{"formula": "rhombohedral Ti2Se3", "sg": "R-3c", "xc": "HSE", "remark": "doubtful: it includes the strain energy of another functional's geometry", "ΔEf [eV per atom]": -1.28}
{"formula": "monoclinic SrY2F8", "sg": "C2", "xc": "r²SCAN", "ΔEf [eV per atom]": -4.38}
{"formula": "cubic Ti2Ni", "sg": "Fd-3m", "xc": "rev-vdW-DF2", "remark": "doubtful: it includes the strain energy of another functional's geometry", "ΔEf [eV per atom]": -0.29, "measured": "formation enthalpy -20 kcal/mol (298 K)"}
{"formula": "Ca3Mg4Y2", "sg": "P-3m1", "xc": "r²SCAN", "ΔEf [eV per atom]": -0.03}
{"formula": "trigonal Ba5Ta4O15", "sg": "P-3m1", "xc": "MACE-MPA-0 (machine-learned potential)", "ΔEf [eV per atom]": -3.17}
{"formula": "Ti2VPt", "sg": "Ama2", "xc": "r²SCAN", "ΔEf [eV per atom]": -0.64}
{"formula": "monoclinic MgAgGaSe3", "sg": "Cm", "xc": "HSE", "ΔEf [eV per atom]": -0.83}
{"formula": "tetragonal Ag2HgBr4 (silver tetrabromomercurate)", "sg": "I-4", "xc": "GGA-PBEsol", "ΔEf [eV per atom]": -0.47}
{"formula": "RbKC2", "sg": "Pnma", "xc": "r²SCAN+D3(BJ)-ATM", "ΔEf [eV per atom]": 0.09}
{"formula": "cubic IrPdCuGa", "sg": "F-43m", "xc": "PET-OMat-S (machine-learned potential)", "ΔEf [eV per atom]": -0.32}
{"formula": "rhombohedral Cs3KAc4Cl16", "sg": "R-3m", "xc": "GGA-PBEsol", "ΔEf [eV per atom]": -2.33}
{"formula": "TaPd2", "sg": "I4/mmm", "xc": "PET-MAD-S 1.6 (machine-learned potential)", "ΔEf [eV per atom]": -0.44}
{"formula": "monoclinic PdNb2Te4Se2", "sg": "Cm", "xc": "r²SCAN+rVV10", "ΔEf [eV per atom]": -0.59}
{"formula": "Sr4Cu4Si7Ge", "sg": "Cm", "xc": "GAM", "remark": "doubtful: it includes the strain energy of another functional's geometry", "ΔEf [eV per atom]": -0.06}
{"formula": "Sc3Au3Zn2Sn", "sg": "Amm2", "xc": "r²SCAN+D3(BJ)+SOC", "remark": "doubtful: it includes the strain energy of another functional's geometry", "ΔEf [eV per atom]": -0.75}
{"formula": "rhombohedral Li3CuCl4", "sg": "R3m", "xc": "r²SCAN", "ΔEf [eV per atom]": -1.69}
{"formula": "β-ZnP2", "sg": "P21/c", "xc": "rMS-RPBEl", "remark": "doubtful: it includes the strain energy of another functional's geometry", "ΔEf [eV per atom]": -0.22, "measured": "ZnP2 (phase not stated): formation enthalpy -24.3 kcal/mol (298 K)"}
{"formula": "orthorhombic NbIr", "sg": "Pmma", "xc": "PET-OMAD-S (machine-learned potential)", "ΔEf [eV per atom]": -0.51}
{"formula": "orthorhombic Y2RhNiAl", "sg": "Imm2", "xc": "r²SCAN", "ΔEf [eV per atom]": -0.74}
{"formula": "trigonal Pb2SnS2Te", "sg": "P-3m1", "xc": "HSE", "ΔEf [eV per atom]": -0.42}
{"formula": "CoNiCu6", "sg": "P3m1", "xc": "GGA-PBEsol", "ΔEf [eV per atom]": 0.05}
{"formula": "trigonal RuNi3Cu2", "sg": "P3m1", "xc": "HSE", "remark": "doubtful: it includes the strain energy of another functional's geometry", "ΔEf [eV per atom]": 0.09}
{"formula": "rhombohedral Na5LiO6", "sg": "R32", "xc": "optB88-vdW", "ΔEf [eV per atom]": -1.29}
{"formula": "monoclinic ordered In0.5Ga0.5Bi", "sg": "C2/m", "xc": "HSE", "remark": "doubtful: it includes the strain energy of another functional's geometry", "ΔEf [eV per atom]": 0.07}